Computed values

With PBEsol, we obtain for a neutral W vacancy in VWN2 [Imm2] (32-atom cell, from the pure elements) a formation energy of 0.46 eV.
With LDA, we obtain for cubic CsCdCl3 [Pm-3m] a bulk modulus of 44 GPa.
With PET-OMat-S (machine-learned potential), we obtain for InAuAg2 [F222, #22] a volume of 18.9 Å³/atom.
With PBEsol+D3(BJ), we obtain for Zn4Te3Se [P-43m] a formation energy of -0.22 eV/atom.
Calculations on a (10-10)-oriented surface of InLi4Na2Sb [R-3m, #166] (d_slab = 6.9 Å) with PBEsol yield a density of states within about 0.2 eV of the Fermi level of 0.410 states/eV per atom.
Calculations on the (100) surface of Ga2AlAs3 [Imm2] (6.0 Å film) with PBE+D3(BJ) yield an ionization energy of 5.05 eV.
Calculations on a freestanding sheet of Nb2PdS3Se3 with r2SCAN yield a density of states within about 0.4 eV of the Fermi level of 0.150 states/eV per atom.
With RPBE, we obtain for the (11-20) surface of VNbC2 [P-6m2] (8.8 Å film) a density of states within about 0.2 eV of the Fermi level of 0.639 states/eV per atom.
Calculations on a (11-20)-oriented surface of MoHfN2 [P-6m2, #187] (d_slab = 8.8 Å) with revPBE (remark: doubtful: it includes the strain energy of another functional's geometry) yield a surface energy of 1.99 J/m2.
With PBE, we obtain for a P substitutional on Si (P_Si) (next to 2 Ge and 2 Si) in ordered Ge0.25Si0.75 [Cmcm, #63] (dopant: P, 16.7%) a theoretical gap between filled and empty levels of 0.000 eV.
With PBEsol, we obtain for a (11-20)-oriented surface of CdSnSbBi [R3m, #160] (d_slab = 7.0 Å) a work function of 4.61 eV.
Calculations on a Zn substitutional on Ga (Zn_Ga) in beta-GaInO3 (dopant: Zn, 12.5%) with PBEsol yield a theoretical widest gap near the Fermi level of 1.456 eV and a theoretical gap between filled and empty levels of 0.000 eV. In experiments on undoped GaInO3 (β-Ga2O3 type, C2/m), the band gap is 3.3 eV (approximate).
With PBE, we obtain for a neutral La vacancy in hexagonal La2O3 [P-3m1] (under +1.5% of biaxial strain in the (0001) plane, 30-atom cell, La-rich) (remark: doubtful: it includes the strain energy of another functional's geometry) a formation energy of 12.12 eV.
With PBE, we obtain for zinc-blende AlAs [F-43m] a mean electronic relative permittivity of 9.540, a long-wavelength refractive index (mean over directions) of 3.089 and a birefringence (extraordinary less ordinary index) of 0.000. Experiment gives it an electronic permittivity of 8.16 (sphalerite, extrapolated to high frequency) and a refractive index of 3.18 (near band-gap wavelength).
With PBE, we obtain for Se substituting for Br (site 1 of 2) in Li3Cl2Br [P3m1] (12.5% Se) a largest spin moment on one atom of 0.337 μB.
Calculations on a C substitutional on N (C_N) in SnCu4N4 [P-43m, #215] (dopant: C, 12.5%) with PBE yield a lattice constant a of 4.812 Å, a mean distance from the doped site to its 5 nearest neighbours of 2.060 Å and a change in volume per atom of 0.234 %.